Within r2SCAN+rVV10, amorphous P₀.₀₉Te₀.₄Se₀.₅₁ (remark: a learned potential made the glass; this method failed its lab check; its conductivities tend to be low) is found to have a Allen-Feldman thermal conductivity at 300 K of 0.138 W/(m K) and a thermal diffusivity at 300 K of 0.113 mm²/s.

Within r2SCAN+rVV10, amorphous Ag₀.₀₅Te₀.₂₅Se₀.₇ (remark: a learned potential made the glass; this method failed its lab check; its conductivities tend to be low) is found to have a Allen-Feldman thermal conductivity at 300 K of 0.140 W/(m K) and a thermal diffusivity at 300 K of 0.106 mm²/s.

amorphous In60Zn27Ga13 oxide was studied in r2SCAN+rVV10 (remark: a learned potential made the glass; this method failed its lab check; its conductivities tend to be low), where its Allen-Feldman thermal conductivity at 300 K equals 0.773 W/(m K) and its thermal diffusivity at 300 K equals 0.304 mm²/s.

Within r2SCAN+rVV10, amorphous HfZrOxNy (Hf:Zr = 53:47, O:N = 75:25) (remark: a learned potential made the glass; this method failed its lab check; its conductivities tend to be low) is found to have a Allen-Feldman thermal conductivity at 300 K of 0.874 W/(m K) and a thermal diffusivity at 300 K of 0.353 mm²/s.

Within r2SCAN+rVV10, amorphous Ge₀.₃₁Sb₀.₃₃S₀.₃₆ (remark: a learned potential made the glass; this method failed its lab check; its conductivities tend to be low) is found to have a Allen-Feldman thermal conductivity at 300 K of 0.186 W/(m K) and a thermal diffusivity at 300 K of 0.129 mm²/s.

amorphous Si₀.₇₇Ti₀.₂₃O₂ was studied in r2SCAN+rVV10 (remark: a learned potential made the glass; this method failed its lab check; its conductivities tend to be low), where its Allen-Feldman thermal conductivity at 300 K equals 0.870 W/(m K) and its thermal diffusivity at 300 K equals 0.497 mm²/s.

amorphous Si84Ca16 oxynitride with 18% N was studied in r2SCAN+rVV10 (remark: a learned potential made the glass; this method failed its lab check; its conductivities tend to be low), where its Allen-Feldman thermal conductivity at 300 K equals 0.904 W/(m K) and its thermal diffusivity at 300 K equals 0.490 mm²/s.

Within r2SCAN+rVV10, amorphous Ta64Si30Te6 oxide (remark: a learned potential made the glass; this method failed its lab check; its conductivities tend to be low) is found to have a Allen-Feldman thermal conductivity at 300 K of 0.602 W/(m K) and a thermal diffusivity at 300 K of 0.300 mm²/s.